Simulation summary

crystal; symmetry; theory; remark; result; lab value
Magnéli phase tetravanadium heptoxide; -; rev-vdW-DF2; "not checked against measurements; open d shells are described poorly without a U"; E_form -2.50 eV per atom; formation enthalpy = -635 kcal/mol, or -2.5 eV/atom (298 K)
ZrCl; R-3m; RPBE//rev-vdW-DF2; not checked against measurements; E_form -1.22 eV per atom; formation enthalpy = -63 kcal/mol, or -1.37 eV/atom (single crystal, 298.15 K)
ditungsten boride (W2B); I4/mcm; r2SCAN+rVV10//rev-vdW-DF2; not checked against measurements; E_form -0.27 eV per atom; formation enthalpy = -66.9 kJ/mol (tetragonal, 298 K)
Ta5N6; P6_3/mcm; RPBE//rev-vdW-DF2; not checked against measurements; E_form -0.93 eV per atom; -
Pt3O4; Pm-3n; RPBE//rev-vdW-DF2; "not checked against measurements; open d shells are described poorly without a U"; E_form -0.29 eV per atom; Pt3O4 (phase not stated): formation enthalpy = -39 kcal/mol (298 K)
Zr3O; R-3c; optB88-vdW//rev-vdW-DF2; not checked against measurements; E_form -1.51 eV per atom; -
copper(II) bromide (CuBr2); C2/m; rev-vdW-DF2; "not checked against measurements; has imaginary modes; open d shells are described poorly without a U"; E_form (from solid Cu and Br₂ gas) -0.51 eV per atom; -
theta-copper dialuminide; -; r2SCAN+rVV10//rev-vdW-DF2; -; E_form -0.16 eV per atom; formation enthalpy = -40.2 kJ/mol, or -0.139 eV/atom (θ)
Hf4Al3; P6/mmm; rev-vdW-DF2; -; E_form -0.39 eV per atom; -
rocksalt palladium hydride; -; optB88-vdW//rev-vdW-DF2; "not checked against measurements; counts from a falsely ferromagnetic state of an element; has imaginary modes"; E_form -0.01 eV per atom; -
trimolybdenum phosphide (Mo3P); I-42m; r2SCAN+rVV10//rev-vdW-DF2; not checked against measurements; E_form (from solid Mo and black phosphorus) -0.37 eV per atom; -
Co2B; I4/mcm; RPBE//rev-vdW-DF2; not checked against measurements; E_form -0.22 eV per atom; -
heptascandium decachloride (Sc7Cl10); C2/m; RPBE//rev-vdW-DF2; "not checked against measurements; has imaginary modes; open d shells are described poorly without a U"; E_form -1.64 eV per atom; -
TaB; Cmcm; r2SCAN+rVV10//rev-vdW-DF2; not checked against measurements; E_form -0.90 eV per atom; -
HfF4; C2/c; rev-vdW-DF2; "not checked against measurements; has imaginary modes"; E_form -3.85 eV per atom; formation enthalpy = -461.4 kcal/mol (monoclinic, 298 K)
MoZn6; Fm-3m; rev-vdW-DF2; not checked against measurements; E_form -0.03 eV per atom; -